Computed values

O on Se's site beside a vacancy of Se across the layer in free-standing monolayer 2H-WSe2 by HSE06 (remark: not checked against measurements) → neutral-state formation energy with gaseous O₂ and solid selenium as the reference phases 1.37 eV
vanadium on W's site in free-standing monolayer WS2 (2H) under 2% biaxial compression by rev-vdW-DF2 (remark: a lower bound, as the guest's own compounds aren't counted; not checked against measurements) → E^f(q = 0) at the W-rich limit, V chemical potential set by bulk bcc V 0.01 eV, E^f(q = 0) at the S-rich limit, V chemical potential set by bulk bcc V -2.44 eV
N2 on Se's site in free-standing monolayer 2H-MoSe2 by HSE06 (remark: the same atoms are lower as another defect; not checked against measurements) → neutral-state formation energy with gaseous N₂ and solid selenium as the reference phases 3.51 eV
Sn_Mo defect in a free-standing 2H-MoS₂ monolayer by HSE06 (remark: a lower bound, as the guest's own compounds aren't counted; not checked against measurements) → neutral defect formation energy under Mo-rich conditions, with μ_Sn referenced to α-Sn 5.69 eV, neutral defect formation energy under S-rich conditions, with μ_Sn referenced to α-Sn 2.77 eV
Co_Te defect in a free-standing 2H-MoTe₂ monolayer by r2SCAN+rVV10 (remark: not checked against measurements) → formation energy when neutral (from hcp Co and solid Te) 3.25 eV